Computed values

We ran PBE0-D3(BJ)//ωB97X-D3(BJ) on the vapor-phase ligand metathesis of ZnH(C2H5) with SiH4 giving ZnH2 and SiH3CH2CH3 (remark: not checked against measurements) and found that its heat of reaction ΔH at 298 K is -21.5 kJ/mol.

We ran ωB97M-V//ωB97X-D3(BJ) on the vapor-phase ligand metathesis of SnCl4 with SiF4 giving SnCl3F and SiClF3 (remark: not checked against measurements) and found that its heat of reaction ΔH at 298 K is 84.1 kJ/mol, its Δ_rG(100 °C, 1 bar) is 74.4 kJ/mol, its Δ_rG(200 °C, 1 bar) is 71.5 kJ/mol, its Δ_rG(300 °C, 1 bar) is 68.7 kJ/mol and its Δ_rG(400 °C, 1 bar) is 65.7 kJ/mol.

We ran r2SCAN-D4//ωB97X-D3(BJ) on the gas-phase ligand exchange GeH(CH2CH3)3 + Zn(C2H5)2 → Ge(CH2CH3)4 + ZnH(C2H5) (remark: not checked against measurements) and found that its heat of reaction ΔH at 298 K is -14.2 kJ/mol.

We ran PW6B95-D3(BJ)//ωB97X-D3(BJ) on the gas-phase formation of Nb(CH3O)4(HCOO) and CH3OH from Nb(CH3O)5 and HCOOH by protonolysis (remark: the same calculation in ωB97M-V missed its lab check on transition metals' reaction enthalpies) and found that its heat of reaction ΔH at 298 K is -47.1 kJ/mol.

When MoO2I2(g) + CH3CH(CH3)OH(g) → MoO2(CH3CH(CH3)O)I(g) + HI(g) is calculated with PBE0-D3(BJ)//ωB97X-D3(BJ) (remark: the same calculation in ωB97M-V missed its lab check on transition metals' reaction enthalpies), the heat of reaction ΔH at 298 K is 2.5 kJ/mol.

When the bimolecular gas-phase exchange reaction B(CH3)3 + SiH3N(CH3)2 → B(CH3)2(N(CH3)2) + SiH3CH3 is calculated with r2SCAN-D4//ωB97X-D3(BJ) (remark: not checked against measurements), the heat of reaction ΔH at 298 K is -80.0 kJ/mol.

We ran r2SCAN-D4//ωB97X-D3(BJ) on the gas-phase oxidative addition Ru(CH2CHCH2)2 + CH4 → RuH(CH2CHCH2)2(CH3) (remark: the same calculation in ωB97M-V missed its lab check on transition metals' reaction enthalpies; a species has a lower, rearranged form) and found that its heat of reaction ΔH at 298 K is -15.1 kJ/mol.

We ran CCSD(T)//ωB97X-D3(BJ) on the gas-phase insertion SiCl(CH3)3 + SiF2 → CH3SiCl(CH3)SiF2CH3 and found that its heat of reaction ΔH at 298 K is -124.7 kJ/mol.

We ran ωB97M-V//ωB97X-D3(BJ) on the gas-phase ligand exchange PtH(CH3)2Cp + BH3 → PtH2(CH3)Cp + BH2CH3 (remark: not checked against measurements) and found that its heat of reaction ΔH at 298 K is -78.9 kJ/mol, its Δ_rG(100 °C, 1 bar) is -85.6 kJ/mol, its Δ_rG(200 °C, 1 bar) is -87.6 kJ/mol, its Δ_rG(300 °C, 1 bar) is -89.6 kJ/mol and its Δ_rG(400 °C, 1 bar) is -91.6 kJ/mol.

When the vapor-phase ligand metathesis of RhCl3 with BBr3 giving RhBrCl2 and BBr2Cl is calculated with ωB97M-V//ωB97X-D3(BJ) (remark: not checked against measurements; a ground state's spin is unsure), the heat of reaction ΔH at 298 K is -36.1 kJ/mol, the Δ_rG(100 °C, 1 bar) is -42.1 kJ/mol, the Δ_rG(200 °C, 1 bar) is -43.6 kJ/mol, the Δ_rG(300 °C, 1 bar) is -45.1 kJ/mol and the Δ_rG(400 °C, 1 bar) is -46.7 kJ/mol.

We ran r2SCAN-D4//ωB97X-D3(BJ) on the gas-phase formation of CrO2ClI and HCl from CrO2Cl2 and HI by protonolysis (remark: the same calculation in ωB97M-V missed its lab check on transition metals' reaction enthalpies) and found that its heat of reaction ΔH at 298 K is -9.5 kJ/mol.

When the gas-phase formation of SiCl3N(CH3)2 and H2 from SiHCl2N(CH3)2 and HCl by protonolysis is calculated with r2SCAN-D4//ωB97X-D3(BJ), the heat of reaction ΔH at 298 K is -86.5 kJ/mol.

When the gas-phase addition Mo((CH3)3CN)2Cl2 + NH3 → Mo((CH3)3CNH)((CH3)3CN)(NH2)Cl2 is calculated with ωB97M-V//ωB97X-D3(BJ) (remark: not checked against measurements), the heat of reaction ΔH at 298 K is -28.0 kJ/mol, the Δ_rG(100 °C, 1 bar) is 33.6 kJ/mol, the Δ_rG(200 °C, 1 bar) is 49.6 kJ/mol, the Δ_rG(300 °C, 1 bar) is 65.4 kJ/mol and the Δ_rG(400 °C, 1 bar) is 80.9 kJ/mol.

We ran ωB97M-V//ωB97X-D3(BJ) on the gas-phase protolysis Ti(NH2)Cl3 + NH3 → Ti(NH2)2Cl2 + HCl (remark: this method missed its lab check on transition metals' reaction enthalpies) and found that its heat of reaction ΔH at 298 K is 62.5 kJ/mol, its Δ_rG(100 °C, 1 bar) is 67.6 kJ/mol, its Δ_rG(200 °C, 1 bar) is 68.3 kJ/mol, its Δ_rG(300 °C, 1 bar) is 68.7 kJ/mol and its Δ_rG(400 °C, 1 bar) is 68.8 kJ/mol.

We ran PBE0-D3(BJ)//ωB97X-D3(BJ) on the gas-phase formation of SiBr(CH3)3 and HCl from SiCl(CH3)3 and HBr by protonolysis and found that its heat of reaction ΔH at 298 K is 2.1 kJ/mol.

We ran PW6B95-D3(BJ)//ωB97X-D3(BJ) on the gas-phase ligand exchange TaH2I3 + AlH3 → TaH3I2 + AlH2I (remark: not checked against measurements) and found that its heat of reaction ΔH at 298 K is 10.4 kJ/mol.

When the gas-phase abstraction SiH(N(CH3)2)3 + OH → SiH(N(CH2)(CH3))(N(CH3)2)2 + H2O is calculated with PW6B95-D3(BJ)//ωB97X-D3(BJ), the heat of reaction ΔH at 298 K is -113.0 kJ/mol.

We ran PBE0-D3(BJ)//ωB97X-D3(BJ) on the gas-phase protolysis Ti(CH3)2Cp2 + CH3OH → Ti(CH3O)(CH3)Cp2 + CH4 (remark: the same calculation in ωB97M-V missed its lab check on transition metals' reaction enthalpies) and found that its heat of reaction ΔH at 298 K is -147.5 kJ/mol.

We ran CCSD(T)//ωB97X-D3(BJ) on the gas-phase ligand exchange SiH2I2 + Si(CH3)3(N(CH3)2) → SiH2IN(CH3)2 + SiI(CH3)3 (remark: not checked against measurements) and found that its heat of reaction ΔH at 298 K is -36.6 kJ/mol.

We ran PW6B95-D3(BJ)//ωB97X-D3(BJ) on the protonolysis of Si(CH3)2(N(CH3)2)(OCH3) by CH3OH in the gas phase, yielding Si(CH3)(N(CH3)2)(OCH3)2 and CH4 and found that its heat of reaction ΔH at 298 K is -120.8 kJ/mol.

When the gas-phase protolysis MoHCp(CO)3 + HCl → MoHCl(CO)3 + CpH is calculated with r2SCAN-D4//ωB97X-D3(BJ) (remark: the same calculation in ωB97M-V missed its lab check on transition metals' reaction enthalpies), the heat of reaction ΔH at 298 K is 119.9 kJ/mol.

We ran PBE0-D3(BJ)//ωB97X-D3(BJ) on the gas-phase insertion Al(CH3CH(CH3)O)(CH3)2 + GeH2 → Al(CH3CH(CH3)O)(GeH2CH3)(CH3) and found that its heat of reaction ΔH at 298 K is -180.3 kJ/mol.

When the vapor-phase ligand metathesis of CuCl with GeH4 giving CuH and GeH3Cl is calculated with r2SCAN-D4//ωB97X-D3(BJ) (remark: not checked against measurements), the heat of reaction ΔH at 298 K is 46.2 kJ/mol.

When the vapor-phase ligand metathesis of SiH(OCH3)3 with BH3 giving SiH2(OCH3)2 and BH2OCH3 is calculated with PBE0-D3(BJ)//ωB97X-D3(BJ) (remark: not checked against measurements), the heat of reaction ΔH at 298 K is -42.1 kJ/mol.

When the gas-phase ligand exchange Ni(CH2CHCH2)Cp + Al(C2H5)3 → Ni(C2H5)Cp + Al(CH2CHCH2)(C2H5)2 is calculated with PW6B95-D3(BJ)//ωB97X-D3(BJ) (remark: not checked against measurements), the heat of reaction ΔH at 298 K is 76.6 kJ/mol.

We ran CCSD(T)//ωB97X-D3(BJ) on the gas-phase formation of MoF4I2 and HF from MoF5I and HI by protonolysis (remark: the same calculation in ωB97M-V missed its lab check on transition metals' reaction enthalpies) and found that its heat of reaction ΔH at 298 K is 5.2 kJ/mol.

We ran PBE0-D3(BJ)//ωB97X-D3(BJ) on the gas-phase silylation reaction SiBr4 + Si2Cl6 → SiBr3SiCl3 + SiBrCl3 (remark: not checked against measurements) and found that its heat of reaction ΔH at 298 K is -8.0 kJ/mol.

We ran PBE0-D3(BJ)//ωB97X-D3(BJ) on the vapor-phase ligand metathesis of ZrF4 with GeH4 giving ZrHF3 and GeH3F (remark: not checked against measurements) and found that its heat of reaction ΔH at 298 K is 168.0 kJ/mol.

When the gas-phase ligand exchange Ta(CH3)3Cl2 + Zn(C2H5)2 → Ta(C2H5)(CH3)2Cl2 + Zn(C2H5)(CH3) is calculated with ωB97M-V//ωB97X-D3(BJ) (remark: not checked against measurements), the heat of reaction ΔH at 298 K is -13.6 kJ/mol, the Δ_rG(100 °C, 1 bar) is -18.3 kJ/mol, the Δ_rG(200 °C, 1 bar) is -19.6 kJ/mol, the Δ_rG(300 °C, 1 bar) is -20.8 kJ/mol and the Δ_rG(400 °C, 1 bar) is -22.1 kJ/mol.

When the gas-phase ligand exchange PtH(MeCp)(CH3)2 + SiH4 → PtH2(MeCp)(CH3) + SiH3CH3 is calculated with PBE0-D3(BJ)//ωB97X-D3(BJ) (remark: not checked against measurements), the heat of reaction ΔH at 298 K is -62.9 kJ/mol.

We ran r2SCAN-D4//ωB97X-D3(BJ) on the vapor-phase ligand metathesis of Mo(CH2CHCH2)4 with BH3 giving MoH(CH2CHCH2)3 and BH2CH2CHCH2 (remark: not checked against measurements) and found that its heat of reaction ΔH at 298 K is 10.2 kJ/mol.

We ran CCSD(T)//ωB97X-D3(BJ) on the vapor-phase ligand metathesis of MoI4 with SiH(CH3)3 giving MoHI3 and SiI(CH3)3 (remark: not checked against measurements) and found that its heat of reaction ΔH at 298 K is 33.0 kJ/mol.